{"formula": "ordered Sn0.5Ge0.25Si0.25(10-10) surface", "sg": "P-3m1", "case": "11.0 Å layer with hydrogen surface passivation", "xc": "r2SCAN", "centre-to-centre vertical distance between the film's highest and lowest atoms other than hydrogen [angstrom]": 9.021, "d_min (non-H atoms only) [angstrom]": 2.415}
{"formula": "SnGe2(110) surface", "sg": "Imma", "case": "8.0 Å layer with hydrogen surface passivation", "xc": "r2SCAN", "centre-to-centre vertical distance between the film's highest and lowest atoms other than hydrogen [angstrom]": 7.283, "d_min (non-H atoms only) [angstrom]": 2.437}
{"formula": "ordered Si0.5Ge0.5(001) surface", "sg": "P4122", "case": "9.7 Å layer with hydrogen surface passivation", "xc": "PBEsol", "centre-to-centre vertical distance between the film's highest and lowest atoms other than hydrogen [angstrom]": 8.315, "d_min (non-H atoms only) [angstrom]": 2.331}